DFT results

Crystal & Functional & Remark & Result \\
\hline
platinum(111) on a titanium aluminide (101) substrate & r2SCAN+rVV10 & - & ideal work of separation 5.95 J/m^2; shortest nearest-neighbour distance across the interface 2.58 Å; work function of Pt minus that of TiAl 1.40 eV \\
sodium iodide (100) on an orthorhombic perovskite barium titanate (100) substrate & r2SCAN+rVV10 & - & ideal work of separation 0.412 J/m^2; shortest nearest-neighbour distance across the interface 2.47 Å; potential step due to the interface dipole 0.256 eV \\
I41md NbP(103) on Fm-3m CaF2(111) & r2SCAN+rVV10 & this method failed a lab check: work of separation & ideal work of separation 0.568 J/m^2 \\
ditungsten carbide (010) on a silicon(110) substrate & r2SCAN+rVV10 & this method failed a lab check: work of separation & ideal work of separation 3.80 J/m^2 \\
lithium iodide (100) on an InGaO$_3$(11$\bar{2}$0) substrate & r2SCAN+rVV10 & - & ideal work of separation 1.12 J/m^2; shortest nearest-neighbour distance across the interface 1.90 Å; potential step due to the interface dipole 0.257 eV \\
Fm-3m Mg2Ge(110) on P42/nmc ZrO2(100) & r2SCAN+rVV10 & - & ideal work of separation 1.46 J/m^2; shortest nearest-neighbour distance across the interface 1.92 Å; potential step due to the interface dipole 1.65 eV \\
Ta$_4$AlC$_3$(0001) on an aluminum nitride (0001)A substrate & r2SCAN+rVV10 & this method failed a lab check: work of separation & ideal work of separation 4.15 J/m^2 \\
molybdenum monocarbide (10$\bar{1}$1) on a BiTi$_8$O$_7$(010) substrate & r2SCAN+rVV10 & - & ideal work of separation 3.92 J/m^2; shortest nearest-neighbour distance across the interface 2.21 Å; work function of MoC minus that of BiTi$_8$O$_7$ 0.848 eV \\
aluminum(110) on a zinc gallate (110) substrate, lattice match 3 & r2SCAN+rVV10 & this method failed a lab check: work of separation & ideal work of separation 2.23 J/m^2 \\
potassium magnesium fluoride (100) on a cubic cadmium sulfide (110) substrate & r2SCAN+rVV10 & - & ideal work of separation 0.447 J/m^2; shortest nearest-neighbour distance across the interface 2.42 Å; potential step due to the interface dipole -0.781 eV \\
magnesium oxide (100) on a Ba$_3$TiS$_5$(001) substrate & r2SCAN+rVV10 & - & ideal work of separation 0.429 J/m^2; shortest nearest-neighbour distance across the interface 2.53 Å; potential step due to the interface dipole 0.0209 eV \\
tetragonal yttrium disilicide (001) on a Ni$_3$Sn$_4$(001) substrate & r2SCAN+rVV10 & - & ideal work of separation 2.09 J/m^2; shortest nearest-neighbour distance across the interface 2.31 Å; work function of YSi$_2$ minus that of Ni$_3$Sn$_4$ 0.173 eV \\
silica(001) (P4$_1$2$_1$2) on a tantalum oxynitride (100) substrate & r2SCAN+rVV10 & - & ideal work of separation 2.93 J/m^2; shortest nearest-neighbour distance across the interface 1.65 Å; potential step due to the interface dipole 1.10 eV \\
film of RbLaS2 (0001) on BaO2 (110) & r2SCAN+rVV10 & - & ideal work of separation 0.267 J/m^2; shortest nearest-neighbour distance across the interface 2.77 Å; potential step due to the interface dipole -0.177 eV \\
P63/mmc La(0001) on Fm-3m ZrN(100) & r2SCAN+rVV10 & - & ideal work of separation 1.91 J/m^2; shortest nearest-neighbour distance across the interface 2.65 Å; work function of La minus that of ZrN 1.17 eV \\
lanthanum dihydride (110) on a niobium pentoxide (100) substrate & r2SCAN+rVV10 & this method failed a lab check: work of separation & ideal work of separation 1.37 J/m^2 \\